First-principles data

r²SCAN+rVV10 with HSE06 band edges predicts that ZrNBr on HfNBr has a ΔE_c (ZrNBr relative to HfNBr) of -0.408 eV.